Computed values

Cu2SCl in R3m
functional: r2SCAN
least plasma energy over polarisations: 2.38 eV
ratio of the second-greatest to the greatest of the three principal plasma energies: 1
share of sunlight that a flat surface absorbs: 58 %
transmittance of daylight through a film 200 nm thick: 13 %
plasmonic quality −ε1/ε2 at 555 nm: 0.00
reflectance at 555 nm: 4 %